* amorphous La2Hf2O7, reaction La-O + H2O → La-OH + H-O of one molecule with one La-O bond, at one 2.5 Å bond picked for a low product, with the attacked La bonded to 7 O, and the leaving O to 2 Hf and 1 La at angles of 105° and 108° to the bond: PBE0-D3(BJ) on r2SCAN+rVV10 geometries (remark: not checked against measurements; a learned potential made the glass; other bonds change too; the search is unsure in glasses with a metal; the energy may include a settling of the glass) energy of the pre-reaction complex relative to the gas-phase molecule and the bare glass -0.30 eV
* reaction Pt(CH3)(Cp)* → Pt(Cp)* + CH3* on Pt(111): harmonic transition-state theory on r2SCAN+rVV10//rev-vdW-DF2 (remark: the same calculation in rev-vdW-DF2 missed its lab check on barriers) common logarithm of the rate constant of the back reaction in s⁻¹ per site, at 300 °C and unit coverages 7.5
* monoclinic HfO2 (P2_1/c, #14), S–Sn complex (SO–SnHf), charge -1, spin 1/2, on the O site with 3 Hf at a mean 2.08 Å, about C1 symmetry, nucleus: Sn with 4 O at 2.04 to 2.27 Å and 1 S at 2.38 Å, part of the defect and with the most spin: PBEsol on HSE06 geometries (remark: this charge is never the stable one) site spin magnetisation (Voronoi-cell integration) 0.303 electrons
* H elimination from adsorbed Rh(hfac)(CO)2, Rh(hfac)(CO)2* → Rh(CF3C(O)CC(CF3)O)(CO)2* + H*, on Rh(211) at a NH precoverage of 5.6 nm⁻², 1.78 nm² cell, hfac: hexafluoroacetylacetonate: optB88-vdW//rev-vdW-DF2 (remark: the same calculation in rev-vdW-DF2 missed its lab check on clean surfaces' barriers) activation energy (Ea) relative to the adsorbed reactant state 1.34 eV, ETS relative to the gas-phase reactant -1.30 eV
* α-quartz SiO2 (P3_221, #154), C–vacancy complex (CO–VO), N↑ − N↓ equivalent to 1 μB at q = +1 and 2 μB at q = 0: HSE06 (remark: the spin is unsure; a lower electronic state was found; such values missed their lab check) emission FWHM at 0 K for hole capture in charge state 0 0.74 eV
* InGaZnO4 (P2/m, #10), Al–Li complex (AlZn–LiZn), cation-ordered cell, M = 1 μB at charge +1, M = 0 μB at charge 0: HISS (remark: such barriers missed their lab check, and real ones can be far lower) classical activation energy for electron capture at charge +1, from the CC diagram 0.68 eV
* O-vacancy–H complex near the interface of SiO2 on Si0.5Ge0.5(001) at its own relaxed lattice constant, a-SiO2 side of interface 1, d = 0.0 Å: HSE06 (remark: one site in one model; shallow levels aren't counted) stable charge state q at EF = EV (Si0.5Ge0.5) 1 e, q (EF at Si0.5Ge0.5 CBM) -1 e
* bare Cu2O(111), Cl atom (bonded to 2 Cu of the surface; one of 2 alike) of reacted Si2Cl6 (split into Cl4Si2 (on Cu and O) and 2 × Cl (on Cu)), coverage 0.81 per nm²: r2SCAN ΔSCF on r2SCAN+rVV10 geometries (remark: not checked against measurements; another termination may be more stable; the surface is metastable, as it has a lower form; other products may be lower) chemical shift ΔEb of the chlorine 2p3/2 binding energy relative to chlorine bonded to silicon in Si2Cl6 vapour -3.42 eV, initial-state contribution to the chlorine 2p3/2 chemical shift from chlorine bonded to silicon in Si2Cl6 vapour -1.19 eV, final-state component ΔE_final of the Cl 2p3/2 shift from Cl bonded to Si in Si2Cl6 gas -2.23 eV
* hydroxylated (-111) face of monoclinic-phase ZrO2 bearing 4.5 bridging OH groups per square nanometer, C atom (bonded to 3 H and C; one of 2 alike) of intact adsorbed acetylacetone (enol), areal coverage of 0.75 per square nanometer: r2SCAN ΔSCF on r2SCAN+rVV10 geometries (remark: not checked against measurements; at best metastable, as a reacted form is lower; a bond of the surface opens) core-level shift of C 1s with respect to the C bonded to 3 H and C in gaseous acetylacetone, averaged over 2 such atoms -1.30 eV, initial-state part of the C 1s shift (relative to C bonded to 3 H and C in gaseous Hacac, a mean over 2 such atoms) -0.17 eV, final-state (screening) part of the C 1s shift (relative to C bonded to 3 H and C in gaseous Hacac, a mean over 2 such atoms) -1.13 eV
* the product complex of the gas-phase ligand exchange ReF6 + AlCl3 → ReClF5 + AlCl2F, doublet: r2SCAN-D4//ωB97X-D3(BJ) (remark: not checked against measurements; strong spin-orbit coupling is left out) H − H(separated reactants) at 298 K -78.8 kJ mol⁻¹
* FeCl2(10-14), reaction Fe* + 2 Cl* + 2 pyridine(g) → Fe vacancy + FeCl2(py)2(g) (py = pyridine) at a top Fe atom (originally bonded to 5 Cl), 1.50 nm² cell: HSE06-D3(BJ)//r2SCAN+rVV10 (remark: not checked against measurements; includes a rearrangement of the surface; the vacancy's form may be peculiar to r2SCAN+rVV10) ΔE_rxn per atom removed (overall reaction) 1.13 eV
* strontium-doped Hf0.5Zr0.5O2 in the polar Pca2_1 phase, Sr on 3.12% of cation sites with compensating V_O on 1.56% of O sites, coherent with the (111) plane of the polar phase at -2% biaxial strain, in its own most stable orientation, one SQS supercell (Zr16Hf15SrO63): r2SCAN (remark: not checked against measurements) minimum pseudocubic lattice parameter 5.024 Å, intermediate pseudocubic lattice parameter 5.070 Å, longest edge of the pseudocubic cell 5.230 Å
* wurtzite ZnO with Y on 4.17% of the cation sites and compensating vacancies on 2.08% of the cation sites, stress-free, one quasi-random Zn45Y2O48 cell, single domain: LDA (remark: not checked against measurements) stress-form piezoelectric constant (e33) 1.41 C/m2, stress-form piezoelectric constant (e31) -0.54 C/m2, stress-form piezoelectric constant (e15) -0.46 C/m2, substrate-clamped piezoelectric coefficient (e31,f) -1.23 C/m2
* gas-phase ligand exchange Ti(N(CH3)2)2Cl2 + SiH2Cl2 → Ti(N(CH3)2)Cl3 + SiH2ClN(CH3)2: transition-state theory with Eckart tunneling on r2SCAN-D4//ωB97X-D3(BJ) (remark: not checked against measurements; a lower saddle may exist) log₁₀ of the second-order rate constant (cm³ molecule⁻¹ s⁻¹) in the infinite-pressure limit at 100 °C -20.8, log₁₀ of the second-order rate constant (cm³ molecule⁻¹ s⁻¹) in the infinite-pressure limit at 200 °C -20.0, log₁₀ of the second-order rate constant (cm³ molecule⁻¹ s⁻¹) in the infinite-pressure limit at 300 °C -19.4, log₁₀ of the second-order rate constant (cm³ molecule⁻¹ s⁻¹) in the infinite-pressure limit at 400 °C -19.0
* clean anatase TiO2(101), surface Ti atom (bonded to 5 O, and to C of the adsorbate; 0.8 Å below the adsorbate-free surface's top heavy atom) beside intact adsorbed CO, areal coverage of 0.86 per square nanometer: r2SCAN ΔSCF on r2SCAN+rVV10 geometries (remark: less sure for a transition metal in a compound) ΔBE(Ti 2p3/2) vs. the substrate peak -0.02 eV, initial-state part of BE(Ti 2p3/2) − BE(substrate Ti 2p3/2) -0.25 eV, final-state term of ΔEB(Ti 2p3/2) relative to the substrate peak 0.23 eV
* polar orthorhombic (Pca21) Hf0.5Zr0.5O2, (011) film at +1% biaxial strain, one quasi-random Hf16Zr16O64 cell, uniform polarization reversal through the tetragonal structure: PBEsol (remark: the same calculation in r2SCAN+rVV10 missed its lab check; real films switch at far lower fields) Ec,int from the path's maximum slope, forward direction 13.8 MV/cm, Ec,int from the path's maximum slope, backward direction 13.5 MV/cm
* an extra Co atom in amorphous TiSi2O6, Fermi level at mid-gap: DD-PBE0 on r2SCAN geometries (remark: not checked against measurements; a learned potential made the glass) lowest-energy charge state 2 e
* an adlayer of NH2 on Al-terminated D023-ZrAl3(110), 1.47 nm² cell: optB88-vdW//rev-vdW-DF2 (remark: not checked against measurements; the surface itself rearranges; lies above a mixture of thinner and denser layers in rev-vdW-DF2) average formation energy per adsorbed species at 8.2 per square nanometre, relative to NH3 and H2 in the gas phase -0.93 eV
* Ge(100)-(2×1):F with one F per dimer atom, etch step (*Ge)2(*GeF)GeF + HF(g) → (*Ge)2GeF2 + *GeHF (HF breaking the Ge-Ge dimer bond), 1.28 nm² supercell: transition-state theory on rev-vdW-DF2//r2SCAN+rVV10 (remark: r2SCAN+rVV10 missed its lab check on barriers) log10 k (k in s⁻¹, reaction from the adsorbed state, 25 °C) -6.5, log10 k (k in s⁻¹, reaction from the adsorbed state, 250 °C) 1.7, log10 k (k in s⁻¹, reaction from the adsorbed state, 600 °C) 6.1
* silicon on the titanium site in an amorphous HfO2/amorphous SiO2 stack between TiN(001) electrodes with 1.7 excess oxygen atoms per nm², in the electrode's outer plane at interface 1 (with the amorphous HfO2), at a site bonded to 5 N + 1 O, 8.6×10¹³ per cm²: HSE06 (remark: one site in one model; a hybrid's energy for a metal is a doubtful reference; not checked against measurements) formation energy at the electrode Fermi level, referenced to Si and hcp Ti 3.52 eV
* reaction Ru(EtCp)2* → Ru(cyclo[C(CHCH3)CHCHCHCH])(EtCp)* + H* on Al-terminated RuAl(100) precovered with 2.5 CH3 per nm², 1.61 nm² surface supercell: r2SCAN+rVV10//rev-vdW-DF2 (remark: the same calculation in rev-vdW-DF2 missed its lab check on clean surfaces' barriers; any barrier to entering the layer is left out) ETS relative to the gas-phase reactant 0.22 eV
* YAG (Y3Al5O12) (Ia-3d), Re on Y's site: r2SCAN Bader charge of the Re atom in charge state +4 2.99 e, Bader charge of the Re atom in charge state +3 2.79 e, Bader charge of the Re atom in charge state +2 2.53 e, Bader charge of the Re atom in charge state -1 1.30 e, Bader charge of the Re atom in charge state -2 0.87 e
* a-Ga-Zn-O (cation ratio Ga:Zn = 5:1), Ga atom (bonded to 4 O; 3.44 Å from the defect) at interstitial H (charge -1; as a hydroxyl; nearest metals Ga at 2.4 Å, Zn at 2.5 Å, Zn at 2.5 Å, Ga at 2.6 Å and Ga at 2.7 Å): LAK on r2SCAN geometries (remark: such values missed their lab check; a learned potential made the glass; metals trap two of the electrons; includes a lasting rearrangement of the glass) gallium-71 quadrupolar coupling C_Q -13.6 MHz
* reaction Ru(cymene)(chd)* → Ru(cyclo[CH2CHCHCHCHCH])(cymene)* + H* on Ru(10-15), chd: 1,3-cyclohexadiene, cymene: p-cymene: harmonic transition-state theory on RPBE//rev-vdW-DF2 (remark: an adsorbate's ring lies on the surface, and has nearly left its metal) log10 of the forward rate constant in s⁻¹ at 200 °C 11.8, log10 of the forward rate constant in s⁻¹ at 300 °C 11.9, log10 of the forward rate constant in s⁻¹ at 400 °C 12.1, common logarithm of the rate constant of the back reaction in s⁻¹ per site, at 300 °C and unit coverages 6.2